{"compound": "BiRhS", "space_group": "P213", "system": "As on S's site", "method": "r2SCAN with HSE06 band edges", "charge-state transition level (0/-) referenced to the VBM [eV]": 0.01, "charge-state transition level (0/-) under the CBM [eV]": 0.93}
{"compound": "Ni2MgO4 (101)", "space_group": "No. 88", "system": "terminated by a half-occupied layer of Ni, with Mg beneath, from the bulk band edges", "method": "r²SCAN", "valence band maximum below the vacuum level [eV]": 3.76}
{"compound": "InFe2O4 (30-1)", "space_group": "No. 13", "system": "terminated by O (out of InO2), with Fe, O (out of InO2), Fe, O, InO (out of InO2), O, Fe, O, InO (out of InO2) and O beneath", "method": "r²SCAN", "position of filled surface states above the valence band edge [eV]": 0.15, "mean tensile surface stress (τ11 + τ22)/2 [N/m]": 2.3}
{"compound": "rhombohedral bismuth telluride", "space_group": "No. 166", "method": "r2SCAN+rVV10 with HSE06 band edges", "p-type pinning level above the valence band edge [eV]": -0.15, "n-type pinning energy below the conduction band minimum [eV]": -0.02}
{"compound": "InMg2PN4", "space_group": "No. 31", "system": "Sn at the In position, host decomposition products as atomic reservoirs", "method": "r2SCAN with HSE06 band edges", "remark": "further charges may be stable", "E_f(q = +1, EF = E_VBM) [eV]": -1.24, "E_f(q = -1, EF = E_VBM) [eV]": 4.79}
{"compound": "InAlN2", "space_group": "I-42d", "system": "C on N's site, in equilibrium with the phases into which the crystal would decompose", "method": "r2SCAN with HSE06 band edges", "energy of defect formation with the Fermi level at the gap centre [eV]": 3.89}
{"compound": "IGZO (InGaZnO4)", "space_group": "No. 10", "system": "Hf-W pair (Hf_In–W_In), atomically ordered alloy", "method": "HSE06", "remark": "Hf_In–W_In(+4) may not be converged", "charge-state transition level (4+/3+) referenced to the VBM [eV]": 1.87, "charge-state transition level (4+/3+) under the CBM [eV]": 1.11}
{"compound": "Sr2CaWO6", "space_group": "P21/c", "system": "(001) surface, ending in O over 2 Sr, from the bulk band edges", "method": "r²SCAN", "electron affinity [eV]": 1.24}